First-principles data

The etch step (*Ge)SiI3 → *GeI + SiI2(g) (SiI2 leaving) on Ge(111) surface with each topmost Ge atom bonded to one H atom (cell area 1.25 nm²) was studied in transition-state theory on r2SCAN+rVV10 (remark: this method missed its lab check on barriers; the products lie above the transition state), where its log10 of the rate constant of crossing the barrier in s⁻¹ (25 °C) equals -11.6, its log10 of the rate constant of crossing the barrier in s⁻¹ (250 °C) equals -1.0 and its log10 of the rate constant of crossing the barrier in s⁻¹ (600 °C) equals 4.7.

Within transition-state theory on rev-vdW-DF2//r2SCAN+rVV10, the reaction O-H* + SiCl4 + NH3 → O-SiCl3* + NH3·HCl (first ligand exchange) on α-cristobalite SiO2(101) at a hydroxyl coverage of 4.9 nm⁻² (one OH per silanol Si) (cell area 1.63 nm²) (remark: r2SCAN+rVV10 missed its lab check on barriers) is found to have a log10 of the rate constant of crossing the barrier in s⁻¹ (from the adsorbed state, 100 °C) of 6.4, a log10 of the rate constant of crossing the barrier in s⁻¹ (from the adsorbed state, 200 °C) of 7.4, a log10 of the rate constant of crossing the barrier in s⁻¹ (from the adsorbed state, 300 °C) of 8.0 and a log10 of the rate constant of crossing the barrier in s⁻¹ (from the adsorbed state, 400 °C) of 8.4.

Within transition-state theory on r2SCAN+rVV10, the reaction CH3* → CH2* + H* (decomposition of an adsorbed fragment; the group's H moves to a surface Al atom that is two bonds from its site, and its C atom bonds to a surface As atom that is bonded to its site) at two bonded surface atoms (Al-CH3 and As-H) on (110) surface of AlAs, otherwise clean (cell area 1.36 nm²) (remark: this method missed its lab check on barriers) is found to have a log10 of the rate constant of crossing the barrier in s⁻¹ (400 °C) of -9.3, a log10 of the rate constant of crossing the barrier in s⁻¹ (550 °C) of -5.3 and a log10 of the rate constant of crossing the barrier in s⁻¹ (700 °C) of -2.6.

Within transition-state theory on r2SCAN+rVV10, the etch step *TaF2 + *F → TaF3(g) (the Ta is an adatom, and takes F from the terrace) on Ta(110) with a terrace F coverage of 7.3 nm⁻² (1.23 nm² supercell) (remark: not checked against measurements; the products lie above the transition state) is found to have a log10 of the rate constant of crossing the barrier in s⁻¹ (25 °C) of -4.9, a log10 of the rate constant of crossing the barrier in s⁻¹ (250 °C) of 2.9 and a log10 of the rate constant of crossing the barrier in s⁻¹ (600 °C) of 7.0.

Within transition-state theory on RPBE//r2SCAN+rVV10, the reaction H* + H* → H2(g) (recombinative desorption) at facing atoms of two dimer rows (Ge-H and Sn-H) on otherwise uncovered germanium (001) surface with 2×1 periodicity (2.56 nm² supercell) (remark: r2SCAN+rVV10 missed its lab check on barriers) is found to have a log10 of the rate constant of crossing the barrier in s⁻¹ (300 °C) of 3.0, a log10 of the rate constant of crossing the barrier in s⁻¹ (400 °C) of 4.6 and a log10 of the rate constant of crossing the barrier in s⁻¹ (500 °C) of 5.7.

The reaction O-H* + InCp → O-In* + CpH (first ligand exchange) on amorphous InGaZnO4 with 6.9 OH per nm² (1.16 nm² cell) was studied in transition-state theory on HSE06-D3(BJ)//r2SCAN+rVV10 (remark: r2SCAN+rVV10 missed its lab check on barriers; a higher saddle may lie on the way; one patch of a glass that a learned potential made), where its log10 of the rate constant of crossing the barrier in s⁻¹ (from the adsorbed state, 300 °C) equals 7.7 and its log10 of the rate constant of crossing the barrier in s⁻¹ (from the adsorbed state, 400 °C) equals 8.6.

Within transition-state theory on HSE06-D3(BJ)//r2SCAN+rVV10, the ligand transfer F* + HI → I* + HF, which hands I to a top La atom (originally bonded to 9 F) on LaF3(0001) (1.33 nm² supercell) (remark: r2SCAN+rVV10 missed its lab check on barriers; a higher saddle may lie on the way; a lower path may exist; other bonds change too; the products lie above the transition state; the saddle may be that of another motion) is found to have a log10 of the rate constant of crossing the barrier in s⁻¹ (from the adsorbed state, 150 °C) of 11.6, a log10 of the rate constant of crossing the barrier in s⁻¹ (from the adsorbed state, 250 °C) of 11.7 and a log10 of the rate constant of crossing the barrier in s⁻¹ (from the adsorbed state, 350 °C) of 11.8.

The reaction O-H* + TiCl4 → O-TiCl3* + HCl (first ligand exchange) on chlorinated α-Al2O3(0001) bearing 5.1 nm⁻² terminal Cl and 5.1 nm⁻² bridging OH (cell area 1.37 nm²) was studied in transition-state theory on r2SCAN+rVV10 (remark: this method missed its lab check on barriers), where its log10 of the rate constant of crossing the barrier in s⁻¹ (from the adsorbed state, 300 °C) equals -3.7 and its log10 of the rate constant of crossing the barrier in s⁻¹ (from the adsorbed state, 400 °C) equals -1.2.

The etch step (*N)2(*NH)SiF + HF(g) → (*N)2SiF2···*NH2 (HF adding across the Si-N back bond (to *NH); biaxially strained by -2%) on β-Si3N4(0001) with 6.0 × 10¹⁴ NH2/cm² and 6.0 × 10¹⁴ NH/cm² (cell area 1.44 nm²) was studied in transition-state theory on HSE06-D3(BJ)//r2SCAN+rVV10 (remark: r2SCAN+rVV10 missed its lab check on barriers; a lower path may exist), where its log10 of the rate constant of crossing the barrier in s⁻¹ (from the adsorbed state, 25 °C) equals -14.8, its log10 of the rate constant of crossing the barrier in s⁻¹ (from the adsorbed state, 250 °C) equals -3.0 and its log10 of the rate constant of crossing the barrier in s⁻¹ (from the adsorbed state, 600 °C) equals 3.3.

Within transition-state theory on r2SCAN+rVV10, the reaction Cl* + H* → HCl(g) (recombinative desorption) at two top atoms that face each other across a trough (Si-Cl and Ge-H) on otherwise H-terminated Si(110) (1.25 nm² supercell) (remark: this method missed its lab check on barriers; the products lie above the transition state) is found to have a log10 of the rate constant of crossing the barrier in s⁻¹ (400 °C) of -5.7, a log10 of the rate constant of crossing the barrier in s⁻¹ (600 °C) of -1.2, a log10 of the rate constant of crossing the barrier in s⁻¹ (800 °C) of 1.7 and a log10 of the rate constant of crossing the barrier in s⁻¹ (1000 °C) of 3.7.

Within transition-state theory on rev-vdW-DF2//r2SCAN+rVV10, the ligand transfer F* + BCl3 → Cl* + BFCl2, which hands Cl to a top Cd atom (originally bonded to 7 F) on CdF2(111) (1.50 nm² supercell) (remark: r2SCAN+rVV10 missed its lab check on barriers; a barrierless path may exist; the saddle may be that of another motion) is found to have a log10 of the rate constant of crossing the barrier in s⁻¹ (from the adsorbed state, 150 °C) of 11.7, a log10 of the rate constant of crossing the barrier in s⁻¹ (from the adsorbed state, 250 °C) of 11.9 and a log10 of the rate constant of crossing the barrier in s⁻¹ (from the adsorbed state, 350 °C) of 12.0.

Within transition-state theory on HSE06-D3(BJ)//r2SCAN+rVV10, the etch step O3(g) → O (on 1 S) + O2 (near the surface, with no covalent bond to it) (O3 breaking its O-O bond) on single MoS2 layer (1.40 nm² supercell) (remark: not checked against measurements; a spin crossing wasn't calculated; its electronic state is in doubt) is found to have a log10 of the rate constant of crossing the barrier in s⁻¹ (from the adsorbed state, 25 °C) of -1.5.

Within transition-state theory on rev-vdW-DF2//r2SCAN+rVV10, the reaction AlMe3 → AlMe2* + Me* (dissociative adsorption) on Al(111) clean surface (1.10 nm² supercell) (remark: r2SCAN+rVV10 missed its lab check on barriers) is found to have a log10 of the rate constant of crossing the barrier in s⁻¹ (from the adsorbed state, 400 °C) of 11.2.

Within transition-state theory on rev-vdW-DF2//r2SCAN+rVV10, the reaction H* + H* → H2(g) (recombinative desorption) at two bonded surface atoms (Ga-H and N-H) on GaAs (110) surface, otherwise clean (1.35 nm² supercell) (remark: r2SCAN+rVV10 missed its lab check on barriers) is found to have a log10 of the rate constant of crossing the barrier in s⁻¹ (400 °C) of 0.0, a log10 of the rate constant of crossing the barrier in s⁻¹ (550 °C) of 2.4 and a log10 of the rate constant of crossing the barrier in s⁻¹ (700 °C) of 4.1.

The ligand transfer F* + AlCl(CH3)2 → Cl* + AlF(CH3)2, which hands Cl to a top Hf atom (originally bonded to 6 F; already with 1 Cl in place of as many F) on HfF4(100) (1.52 nm² supercell) was studied in transition-state theory on HSE06-D3(BJ)//r2SCAN+rVV10 (remark: r2SCAN+rVV10 missed its lab check on barriers; a higher saddle may lie on the way; a lower path may exist; the products lie above the transition state; the saddle may be that of another motion), where its log10 of the rate constant of crossing the barrier in s⁻¹ (from the adsorbed state, 150 °C) equals 3.9, its log10 of the rate constant of crossing the barrier in s⁻¹ (from the adsorbed state, 250 °C) equals 5.7 and its log10 of the rate constant of crossing the barrier in s⁻¹ (from the adsorbed state, 350 °C) equals 6.9.

Within transition-state theory on HSE06-D3(BJ)//r2SCAN+rVV10, the reaction NH2* + H2O → OH* + NH3 (surface group's replacement) on amorphous Si2N2O with 1.7 NH2, 3.4 OH and 3.4 NH per nm² (cell area 1.18 nm²) (remark: not checked against measurements; its edge-sharing tetrahedra may be unusually reactive; one patch of a glass that a learned potential made) is found to have a log10 of the rate constant of crossing the barrier in s⁻¹ (from the adsorbed state, 300 °C) of 1.9 and a log10 of the rate constant of crossing the barrier in s⁻¹ (from the adsorbed state, 400 °C) of 3.5.